Calculations on tetragonal WSi2(001) covered by monoclinic HfO2(11-1) with r2SCAN+rVV10 (remark: an idealized interface; this method failed its lab check) yield a clamped-ion inverse interface capacitance of -1.0 m²/F and an extra SiO₂-equivalent thickness with electronic screening only of -0.3 Å.

With r2SCAN+rVV10, we obtain for cubic Ir(110) covered by rhombohedral AlF3(10-14) (remark: an idealized interface; this method failed its lab check) a clamped-ion inverse interface capacitance of -0.8 m²/F and an extra SiO₂-equivalent thickness with electronic screening only of -0.3 Å.

With r2SCAN+rVV10, we obtain for cubic RuAl(110) covered by c-BN(110) (remark: an idealized interface; this method failed its lab check) a clamped-ion inverse interface capacitance of -1.7 m²/F and an extra SiO₂-equivalent thickness with electronic screening only of -0.6 Å.

Calculations on cubic TaN(100) covered by zircon-type HfSiO4(110) with r2SCAN+rVV10 (remark: an idealized interface; this method failed its lab check) yield a clamped-ion inverse interface capacitance of -1.6 m²/F and an extra SiO₂-equivalent thickness with electronic screening only of -0.6 Å.

With r2SCAN+rVV10, we obtain for cubic FeCo(110) covered by orthorhombic LaScO3(100) (remark: an idealized interface; this method failed its lab check) a clamped-ion inverse interface capacitance of -0.7 m²/F and an extra SiO₂-equivalent thickness with electronic screening only of -0.2 Å.

Calculations on Fm-3m CaF2(111) on I41/amd Mo2N(101) with r2SCAN+rVV10 (remark: an idealized interface; this method failed its lab check) yield a clamped-ion inverse interface capacitance of 0.7 m²/F and an extra SiO₂-equivalent thickness with electronic screening only of 0.3 Å.

With r2SCAN+rVV10, we obtain for tetragonal WSi2(110) covered by trigonal La2O3(0001) (remark: an idealized interface; this method failed its lab check) a clamped-ion inverse interface capacitance of -0.6 m²/F and an extra SiO₂-equivalent thickness with electronic screening only of -0.2 Å.

With r2SCAN+rVV10, we obtain for fcc Ag(110) covered by rhombohedral AlF3(11-20) (remark: carriers leaked into the film; an idealized interface; this method failed its lab check) a clamped-ion inverse interface capacitance of 1.0 m²/F and an extra SiO₂-equivalent thickness with electronic screening only of 0.4 Å.

With r2SCAN+rVV10, we obtain for Pnma YScO3(110) on P4/mmm TiAl(101) (remark: an idealized interface; this method failed its lab check) a clamped-ion inverse interface capacitance of -1.4 m²/F and an extra SiO₂-equivalent thickness with electronic screening only of -0.5 Å.

With r2SCAN+rVV10, we obtain for cubic RuAl(110) covered by pyrochlore La2Zr2O7(110) (remark: an idealized interface; this method failed its lab check) a clamped-ion inverse interface capacitance of 2.6 m²/F and an extra SiO₂-equivalent thickness with electronic screening only of 0.9 Å.

With r2SCAN+rVV10, we obtain for fcc Au(110) covered by cubic ZrO2(110) (distorted by relaxation) (remark: an idealized interface; this method failed its lab check) a clamped-ion inverse interface capacitance of 1.8 m²/F and an extra SiO₂-equivalent thickness with electronic screening only of 0.6 Å.

Calculations on bcc W(100) covered by orthorhombic AlGaN2(010) with r2SCAN+rVV10 (remark: an idealized interface; this method failed its lab check) yield a clamped-ion inverse interface capacitance of -0.7 m²/F and an extra SiO₂-equivalent thickness with electronic screening only of -0.2 Å.

With r2SCAN+rVV10, we obtain for Fd-3m ZnGa2O4(100) on Pm-3m RuAl(100) (remark: an idealized interface; this method failed its lab check) a clamped-ion inverse interface capacitance of -0.9 m²/F and an extra SiO₂-equivalent thickness with electronic screening only of -0.3 Å.

With r2SCAN+rVV10, we obtain for Ge(001) covered by a-SiO2, slab 1 of 3 (remark: an idealized interface; not checked against measurements) a clamped-ion inverse interface capacitance of 3.7 m²/F and an extra SiO₂-equivalent thickness with electronic screening only of 1.3 Å.

With r2SCAN+rVV10, we obtain for bcc W(110) covered by trigonal Ca(OH)2(0001) (remark: an idealized interface; this method failed its lab check) a clamped-ion inverse interface capacitance of -0.3 m²/F and an extra SiO₂-equivalent thickness with electronic screening only of -0.1 Å.

Calculations on fluorite-type NiSi2(110) covered by trigonal Si3N4(10-10), which rearranged with r2SCAN+rVV10 (remark: an idealized interface; this method failed its lab check) yield a clamped-ion inverse interface capacitance of 0.0 m²/F and an extra SiO₂-equivalent thickness with electronic screening only of 0.0 Å.

Calculations on Ia-3 La2O3(110) on Fm-3m Ir(100) with r2SCAN+rVV10 (remark: an idealized interface; this method failed its lab check) yield a clamped-ion inverse interface capacitance of -0.8 m²/F and an extra SiO₂-equivalent thickness with electronic screening only of -0.3 Å.

With r2SCAN+rVV10, we obtain for I-42m Zr3GeO8(001) on P42/mnm MoO2(001) (remark: an idealized interface; this method failed its lab check) a clamped-ion inverse interface capacitance of 3.5 m²/F and an extra SiO₂-equivalent thickness with electronic screening only of 1.2 Å.

With r2SCAN+rVV10, we obtain for Pn-3m SiC2N4(111), distorted by relaxation, on P63/mmc Ru(0001) (remark: an idealized interface; this method failed its lab check) a clamped-ion inverse interface capacitance of -4.7 m²/F and an extra SiO₂-equivalent thickness with electronic screening only of -1.6 Å.

Calculations on cubic CoSi2(111) covered by cubic BaF2(111) with r2SCAN+rVV10 (remark: an idealized interface; this method failed its lab check) yield a clamped-ion inverse interface capacitance of 2.7 m²/F and an extra SiO₂-equivalent thickness with electronic screening only of 0.9 Å.

With r2SCAN+rVV10, we obtain for cubic TiN(100) covered by trigonal Ca(OH)2(0001) (remark: an idealized interface; this method failed its lab check) a clamped-ion inverse interface capacitance of 1.4 m²/F and an extra SiO₂-equivalent thickness with electronic screening only of 0.5 Å.

With r2SCAN+rVV10, we obtain for P63mc AlN(10-10) on Im-3m W(100) (remark: an idealized interface; this method failed its lab check) a clamped-ion inverse interface capacitance of -1.9 m²/F and an extra SiO₂-equivalent thickness with electronic screening only of -0.7 Å.

With r2SCAN+rVV10, we obtain for Pnma YScO3(100) on Im-3m Mo(110) (remark: an idealized interface; this method failed its lab check) a clamped-ion inverse interface capacitance of -1.6 m²/F and an extra SiO₂-equivalent thickness with electronic screening only of -0.6 Å.

Calculations on fcc Ni(110) covered by tetragonal LaOCl(001) with r2SCAN+rVV10 (remark: an idealized interface; this method failed its lab check) yield a clamped-ion inverse interface capacitance of -1.3 m²/F and an extra SiO₂-equivalent thickness with electronic screening only of -0.4 Å.